At the r2SCAN+rVV10 level, K₂ThSe₃ [C2/m] shows an electron occupation of the 3p subshell per potassium atom of 6.0, a barycentre of the filled part of the K 3p band referenced to the valence band edge Ev of -12.58 eV, an electron occupation of the 6d subshell per thorium atom of 2.3, an electron occupation of the 5f subshell per thorium atom of 0.6, a barycentre of the filled part of the Th 5f band referenced to the valence band edge Ev of -0.46 eV and an electron occupation of the 4p subshell per selenium atom of 4.9.
According to DFT (r2SCAN), ordered Li₂Mg₀.₅Zn₀.₅Pt [P-4m2] has a small-sphere absorption in water over the 400–700 nm range of 25 μm²/μm³ and a small-sphere absorption in water over the 700–1350 nm range of 3.4 μm²/μm³.
According to DFT (r2SCAN), Sc₈Fe₂Au [C2/m] has a net spin moment of 0.0 Bohr magnetons per atom.
At the DFT (r2SCAN) level, CaMg2Rh [Pnma] shows an ε2^inter(0.5 eV) of 70, an ε2^inter(0.75 eV) of 52, an ε2^inter(1 eV) of 34, an ε2^inter(1.25 eV) of 22, an ε2^inter(1.5 eV) of 16 and an ε2^inter(2 eV) of 13.
According to r2SCAN+U, HfMoO₄ [I4₁/amd] has a Mo NQCC (absolute value) of 0.795 MHz, a Mo NQR frequency ν_NQR (highest line) of 0.239 MHz, a Vzz(O) of -3.22 ×10²¹ V/m², an O quadrupolar asymmetry parameter ηQ of 0.93, an O NQCC (absolute value) of 1.99 MHz and an O NQR frequency ν_NQR (highest line) of 0.533 MHz.
At the DFT (r2SCAN) level, Ti3BTe [P21/m] shows a total DOS at the Fermi energy calculated with SOC of 0.65 per eV per atom.
According to r2SCAN+rVV10, MoTeS [R3m] has an electron occupation of the 4d subshell per molybdenum atom of 5.3, a barycentre of the filled part of the Mo 4d band referenced to the valence band edge Ev of -3.14 eV, an electron occupation of the 5s subshell per tellurium atom of 1.8, a barycentre of the filled part of the Te 5s band referenced to the valence band edge Ev of -11.82 eV, an electron occupation of the 5p subshell per tellurium atom of 4.0 and a barycentre of the filled part of the Te 5p band referenced to the valence band edge Ev of -3.74 eV.
At the r2SCAN+rVV10 level, TlThSe₂Cl [P2₁/m] shows a shortest Th–Cl distance of 2.64 Å, a shortest Th–Se distance of 2.87 Å and a shortest Tl–Se distance of 3.27 Å.
According to DFT (r2SCAN), Fr₂BaNb₂O₇ [C2/m] has a density-of-states mass of conduction electrons of 1.6 mₑ, a Nc at room temperature of 5.1e+19 cm⁻³, a gap to the next-higher conduction band of 0.07 eV, an effective mass (holes) of 3.2 mₑ, a hole density-of-states effective mass of 6.3 mₑ and a VB effective density of states at room temperature of 3.9e+20 cm⁻³.
At the hybrid DFT (HSE06) level, MnGaPaO₅ [C2/c] shows a largest sphere-integrated Mn moment magnitude of 3.96 μB.
According to DFT (r2SCAN), Ti₄Ru₃Rh [Pmmm] has an ε2^inter(0.5 eV) of 45, an ε2^inter(0.75 eV) of 36, an ε2^inter(1 eV) of 26, an ε2^inter(1.25 eV) of 24, an ε2^inter(1.5 eV) of 24 and an ε2^inter(2 eV) of 29.
At the r2SCAN+rVV10 level, Ba2LaS3 [C2/m] shows a mean imaginary part of the interband dielectric function from 800 to 2500 nm of 0.50.
According to DFT (r2SCAN), LiGaCl4 [P21/c] has a mean Bader basin volume V_Bader of Li of 3.9 Å^3, a mean Bader basin volume V_Bader of Ga of 10.9 Å^3 and a mean Bader basin volume V_Bader of Cl of 33.1 Å^3.
At the DFT (r2SCAN) level, Hf4AuGa3 [Pmm2] shows a small-sphere absorption in water over the 400–700 nm range of 19 μm²/μm³ and a small-sphere absorption in water over the 700–1350 nm range of 6.7 μm²/μm³.
According to DFT (r2SCAN), Fr₂In₃ [I4/mmm] has a computed Eg (with SOC) of 0.00 eV.
According to DFT (r2SCAN), Zr4ZnSi [P4/mcc] has an electron occupation of the 4d subshell per zirconium atom of 3.2, an occupied Zr 4d band centre relative to EF of -1.25 eV, an electron occupation of the 3d subshell per zinc atom of 9.9, an occupied Zn 3d band centre relative to EF of -7.11 eV, an electron occupation of the 3p subshell per silicon atom of 3.0 and an occupied Si 3p band centre relative to EF of -2.84 eV.